Computed values

Within r²SCAN+rVV10, against HSE06's band edges, substitutional Rb on the Sr site (RbSr) in Br2Sr3Te2 (No. 166) is found to have a defect acceptor level above the valence band edge of 0.52 eV, an ionization energy of the deepest defect level, measured from the nearer band edge of 0.52 eV, a peak position of the acceptor luminescence band of 2.29 eV and a classical capture barrier height in the configuration coordinate diagram of 4.20 eV.

Substitutional Na on the Sn site (NaSn) in I2Sn2Te (No. 166) was studied in a hydrogen-like model (on r²SCAN+rVV10's band mass) (remark: a hydrogen-like estimate), where its defect acceptor level above the valence band edge equals 0.00 eV and its ionization energy of the deepest defect level, measured from the nearer band edge equals 0.00 eV.

Within r²SCAN+rVV10, against HSE06's band edges, Li on Zn's site in Cs2CdZn5O7 (Pmn21) is found to have a defect acceptor level above the valence band edge of 0.70 eV and an ionization energy of the deepest defect level, measured from the nearer band edge of 0.70 eV.

Substitutional Li on the Zn site (LiZn) in CdO4Zn3 (No. 31) was studied in r²SCAN+rVV10, against HSE06's band edges (remark: with a trapped carrier that spread in a larger cell), where its defect acceptor level above the valence band edge equals 0.21 eV and its ionization energy of the deepest defect level, measured from the nearer band edge equals 0.21 eV.

H at an interstitial site (H_i) in AsB (No. 160) was studied in r²SCAN, against HSE06's band edges, where its defect acceptor level above the valence band edge equals 0.67 eV, its ionization energy of the deepest defect level, measured from the nearer band edge equals 0.67 eV and its H⁺ interstitial formation energy at the valence band edge equals 2.62 eV.

Substitutional Fe on the Al site (FeAl) in Al2BCuN8Si3Zn (No. 7) was studied in r²SCAN, against HSE06's band edges, where its defect acceptor level above the valence band edge equals 1.92 eV and its ionization energy of the deepest defect level, measured from the nearer band edge equals 1.92 eV.

Li on Zn's site in Cd2Zn2PSe2I (Pc) was studied in r²SCAN+rVV10, against HSE06's band edges, where its defect acceptor level above the valence band edge equals 0.78 eV and its ionization energy of the deepest defect level, measured from the nearer band edge equals 0.78 eV.

H at an interstitial site (H_i) in Re2SSe3 (No. 2) was studied in r²SCAN+rVV10, against HSE06's band edges, where its defect acceptor level above the valence band edge equals 1.65 eV.

Within a hydrogen-like model (on r²SCAN's band mass), K vacancy in KZnP (P63/mmc) (remark: a hydrogen-like estimate) is found to have a defect acceptor level above the valence band edge of 0.06 eV and an ionization energy of the deepest defect level, measured from the nearer band edge of 0.06 eV.

Within r²SCAN, against HSE06's band edges, substitutional Mn on the Fe site (MnFe) in FeH6Si7 (No. 215) is found to have a defect acceptor level above the valence band edge of 0.33 eV, an ionization energy of the deepest defect level, measured from the nearer band edge of 0.33 eV, a peak position of the acceptor luminescence band of 0.86 eV and a classical capture barrier height in the configuration coordinate diagram of 0.46 eV.

P on S's site in KZnScSeS2 (Cmc21) was studied in r²SCAN, against HSE06's band edges, where its defect acceptor level above the valence band edge equals 0.71 eV, its ionization energy of the deepest defect level, measured from the nearer band edge equals 0.71 eV, its defect PL peak position equals 1.60 eV and its classical capture barrier height in the configuration coordinate diagram equals 1.15 eV.

Within r²SCAN, against HSE06's band edges, substitutional vanadium on the Al site in Al5P3Te3 (No. 9) is found to have a defect acceptor level above the valence band edge of 1.03 eV and an ionization energy of the deepest defect level, measured from the nearer band edge of 0.25 eV.

Within r²SCAN+rVV10, against HSE06's band edges, substitutional S on the Cl site (SCl) in As2Cl9Rb2Tl (No. 164) is found to have a defect acceptor level above the valence band edge of 0.72 eV, an ionization energy of the deepest defect level, measured from the nearer band edge of 0.72 eV and a classical capture barrier height in the configuration coordinate diagram of 1.08 eV.

Within a hydrogen-like model (on r²SCAN's band mass), As on Se's site in La4Zn3O4TeSe2S2 (I-4m2) (remark: a hydrogen-like estimate) is found to have a defect acceptor level above the valence band edge of 0.03 eV and an ionization energy of the deepest defect level, measured from the nearer band edge of 0.03 eV.

Within r²SCAN+rVV10, against HSE06's band edges, H at an interstitial site (H_i) in Be6Mg2SeTe7 (No. 115) is found to have a defect acceptor level above the valence band edge of 0.49 eV, an ionization energy of the deepest defect level, measured from the nearer band edge of 0.49 eV and a H⁺ interstitial formation energy at the valence band edge of 1.39 eV.

Substitutional P on the S site (PS) in AgAlBe2S4 (No. 82) was studied in r²SCAN, against HSE06's band edges, where its defect acceptor level above the valence band edge equals 1.61 eV, its ionization energy of the deepest defect level, measured from the nearer band edge equals 1.61 eV, its peak position of the acceptor luminescence band equals 1.89 eV and its classical capture barrier height in the configuration coordinate diagram equals 3.00 eV.

Substitutional N on the O site (NO) in Cu3GaO6Sc2 (No. 193) was studied in r²SCAN, against HSE06's band edges, where its defect acceptor level above the valence band edge equals 0.66 eV, its ionization energy of the deepest defect level, measured from the nearer band edge equals 0.66 eV, its peak position of the acceptor luminescence band equals 2.40 eV and its classical capture barrier height in the configuration coordinate diagram equals 3.54 eV.

Within a hydrogen-like model (on r²SCAN's band mass), substitutional Be on the Al site (BeAl) in chalcopyrite AlAs2In (remark: a hydrogen-like estimate) is found to have a defect acceptor level above the valence band edge of 0.04 eV and an ionization energy of the deepest defect level, measured from the nearer band edge of 0.04 eV.

H at an interstitial site (H_i) in orthorhombic Mo3O12Sc2 was studied in r²SCAN, against HSE06's band edges, where its defect acceptor level above the valence band edge equals 4.88 eV and its formation energy of interstitial H⁺ with the Fermi level at the valence band maximum (H2 gas reference) equals -2.46 eV.

Within r²SCAN, against HSE06's band edges, substitutional As on the Se site (AsSe) in BeSe2Zn (No. 33) is found to have a defect acceptor level above the valence band edge of 0.88 eV, an ionization energy of the deepest defect level, measured from the nearer band edge of 0.88 eV, a peak position of the acceptor luminescence band of 2.39 eV and a classical capture barrier height in the configuration coordinate diagram of 3.83 eV.

Within r²SCAN, against HSE06's band edges, substitutional Li on the Zn site (Li_Zn) in Al5CuGa4N32V8Zn14 (No. 1) is found to have a defect acceptor level above the valence band edge of 0.42 eV, an ionization energy of the deepest defect level, measured from the nearer band edge of 0.42 eV, a peak position of the acceptor luminescence band of 1.94 eV and a classical capture barrier height in the configuration coordinate diagram of 3.78 eV.

Substitutional Sc on the Hf site (ScHf) in α-BrHfN was studied in a hydrogen-like model (on r²SCAN+rVV10's band mass) (remark: a hydrogen-like estimate), where its defect acceptor level above the valence band edge equals 0.06 eV and its ionization energy of the deepest defect level, measured from the nearer band edge equals 0.06 eV.

Substitutional N on the Se site (NSe) in Al2AsBeInSe4 (No. 1) was studied in r²SCAN, against HSE06's band edges, where its defect acceptor level above the valence band edge equals 0.56 eV and its ionization energy of the deepest defect level, measured from the nearer band edge equals 0.56 eV.

Substitutional Ag on the Cd site (AgCd) in CdCs2Mg2S4 (No. 72) was studied in r²SCAN+rVV10, against HSE06's band edges, where its defect acceptor level above the valence band edge equals 1.56 eV, its ionization energy of the deepest defect level, measured from the nearer band edge equals 1.56 eV, its peak position of the acceptor luminescence band equals 1.79 eV and its classical capture barrier height in the configuration coordinate diagram equals 1.54 eV.